{"formula": "samarium(III) telluride", "sg": "Pnma", "xc": "r2SCAN+rVV10", "atomic volume [Å3/atom]": 31}
{"formula": "Pb2CdO2Br2(001) surface", "sg": "C2/m", "xc": "r²SCAN", "molecular NH3 adsorption energy (DFT, r2SCAN) [eV]": -0.28}